Calculations on V₂W₇ [P-3m1] with HSE06 hybrid DFT yield a DOS within ~0.2 eV of EF of 0.339 states/eV per atom.